Simulation summary

| crystal | case | theory | remark | sole stable charge state q [e] |
|---|---|---|---|---|
| diamond cubic Si | carbon–nickel complex (C_Si–Ni_i) | hybrid DFT (HSE06) | shallow levels aren't counted | 0 |